DFT results

At the PET-MAD-S 1.6 (machine-learned potential) level, ordered AuIn0.5Ga0.5O2 [C2/m, No. 12] (-3% uniaxial strain along [001]) shows an energy relative to the unstrained structure of 6.006 meV/atom and a uniaxial stress σ (positive in tension) of -4.788 GPa.
According to PBE, La2S3 [Pnma, No. 62] (+1% biaxial strain in the (001) plane) has an energy relative to the unstrained structure of 1.914 meV/atom and a ⟨σ∥⟩ (tension positive) of 1.189 GPa.